DFT results

* bare Ru(0001), C atom (in C14H17Ru; bonded to 2 H and C, and to 2 Ru of the surface) of the adsorbed product of the step Ru(EtCp)2 → C14H17Ru* + H* (Ru(EtCp)2 dissociates at a C-H bond of an ethyl's CH3), coverage 0.99 per nm²: r2SCAN ΔSCF on r2SCAN+rVV10 geometries (remark: its lab check passed, but had no case like this; the product may have lower forms) C 1s binding energy (referenced to the Fermi level, calibrated to one measured line) 284.24 eV
* CH₃-functionalized a-SiO₂ with 4.1 Si-CH₃ sites per nm², C atom (in C5H10O2; bonded to 3 H and C; one of 3 alike) of reacted tBuCOOH (turned into C6H13O2 (with CH3 from the slab, on Si)), surface concentration Γ = 0.69 nm⁻²: r2SCAN ΔSCF on r2SCAN+rVV10 geometries (remark: its lab check passed, but had no case like this; one small patch, and a learned potential made the glass; other products may be lower) C 1s XPS binding energy referred to the vacuum level of the surface before adsorption and calibrated to a single measured peak 289.46 eV